Calculated properties

Tl2HfB2O6 (space group R-3m) / r2SCAN + spin-orbit coupling / valence-band spin splitting: 0.00 meV / linear spin-splitting coefficient for holes: 0.00 eV Å / spin-orbit-induced spin splitting in the conduction band: 0.00 meV / conduction band spin splitting parameter αc: 0.00 eV Å
PdRh2Zr (space group P4/mmm) / r2SCAN / small-sphere absorption in water over the 400–700 nm range: 8.2 μm²/μm³ / small-sphere absorption in water over the 700–1350 nm range: 5.2 μm²/μm³
CuYCaTe3 (space group P21/m) / r2SCAN+rVV10 shifted to the HSE06 gap / refractive index at 589 nm at 30° to the c axis: 3.11 / refractive index at 589 nm for light polarized at 42° to a: 3.38 / index of refraction for b-polarized light (589 nm): 3.41
LaPu2I6 (space group C2/m) / r2SCAN+rVV10 / plasma energy: 1.03 eV / rms band velocity at the Fermi level: 1.54 ×10⁵ m/s / figure of merit ρ0λ: 103 ×10⁻¹⁶ Ω m² / lowest free-carrier plasma energy: 0.18 eV / maximum Drude plasma frequency: 1.70 eV / best-axis ρλ: 42.6 ×10⁻¹⁶ Ω m²
PbCuGd (space group P63mc) / r2SCAN / magnitude of ms(Gd) with SOC: 7.09 Bohr magnetons
Lu6Si4O17 (space group P2/c) / r2SCAN / first-neighbor distance r(Si–O): 1.62 Å / first-neighbor distance r(Lu–O): 2.17 Å
BiPt2Sr2 (space group C2/c) / r2SCAN+rVV10 / CIELAB lightness L*: 73 / a* value: 0.00 / CIELAB b*: 4 / C*ab: 4
Mn5Ge3Br16 (space group Cm) / r2SCAN+U+rVV10 / Curie point Tc: 20 K / T_ord (mean field): 48 K / ΘCW: -34 K / spin-wave bandwidth: 6.3 meV